Computed values

crystal	space group	system	functional	remark	result
Sr2Pd3AuGa4	P-4m2, no. 115	Cd_Ga (site 1 of 3), sublattice concentration 1/16	DFT-HSE06	-	density of states within about 0.4 eV of the Fermi energy 0.410 states/eV per atom
Sc3Ru2Au	P4/mmm	neutral Sc vacancy (13-fold site), 24-atom cell	HSE12s	-	density of states within about 0.4 eV of the Fermi energy 0.381 states/eV per atom
Ta13W3	Amm2	neutral Ta vacancy (site 3 of 7), 32-atom cell	DFT-PBEsol	-	density of states within about 0.4 eV of the Fermi energy 1.071 states/eV per atom
1T'-TaTe2	C2/m	-	TM	-	density of states within about 0.4 eV of the Fermi energy 0.401 states/eV per atom
Sr2Au3Zn4Al	C222, no. 21	Hg_Au (5-fold site), sublattice concentration 1/9	DFT-PBEsol	-	density of states within about 0.4 eV of the Fermi energy 0.447 states/eV per atom
Ca4Au3Sb	I4/mmm	neutral Sb-on-Au antisite (8-fold site), 32-atom cell	HISS	-	density of states within about 0.4 eV of the Fermi energy 0.296 states/eV per atom
MoCo3	I4/mmm, no. 139	Fe_Co (site 1 of 2), doped with 16.7% iron	DFT-PBEsol	-	density of states within about 0.4 eV of the Fermi energy 1.104 states/eV per atom; spin polarisation in the vicinity of the Fermi level -11.41 %; net spin magnetic moment per cell 4.023 μ_B; highest spin moment of any atom 1.884 μ_B
antiperovskite La3PbC	-	Va_Pb (q = 0), 40-site supercell	HSE03	-	density of states within about 0.4 eV of the Fermi energy 0.578 states/eV per atom
MoAl5	P6322, no. 182	Mn_Mo, doped with 12.5% manganese	DFT-HSE06	-	density of states within about 0.4 eV of the Fermi energy 0.173 states/eV per atom
NbWCo4	P-3m1, no. 164	Ti_Nb, sublattice concentration 1/6	DFT-HSE06	-	density of states within about 0.4 eV of the Fermi energy 0.830 states/eV per atom
CaAuF4	I4/mcm, no. 140	-	HSE03	doubtful: the average over energy may be far from the value at the Fermi level itself, and can even change the other way	density of states within about 0.4 eV of the Fermi energy 0.425 states/eV per atom
ordered W0.625Mo0.375	P4/mmm, no. 123	Va_W (q = 0) (site 2 of 3), 32-site supercell	OFR2	-	density of states within about 0.4 eV of the Fermi energy 0.588 states/eV per atom